Within Boltzmann equation in r2SCAN+U, with La's mass set to 21, monoclinic LaCo3O6 (space group C2/m) (temperature: 300, mass of: La, mass: 21.0) is found to have a Tr(κ_ph)/3 at T = 300 K from the phonon Boltzmann equation at the r2SCAN+U level, with one atomic species assigned a different mass of 42.07 W/(m·K), a lattice thermal conductivity along the most conductive direction at 300 K from the Boltzmann transport equation (r2SCAN+U, atomic mass of one element changed) of 58.71 W/(m·K), a lattice thermal conductivity along the least conductive direction at 300 K (BTE, r2SCAN+U, atomic mass of one element modified) of 18.42 W/(m·K), a lattice thermal conductivity anisotropy ratio κ_max/κ_min at 300 K (BTE, r2SCAN+U, one element's mass changed) of 3.19, a mean lattice thermal conductivity κ_l at 300 K with all elements monoisotopic and one assigned a different mass (Boltzmann transport, r2SCAN with a Hubbard U) of 42.11 W/(m·K) and an average phonon linewidth-to-frequency ratio at 300 K from the r2SCAN+U Boltzmann transport equation with the mass of one element modified of 0.5 %.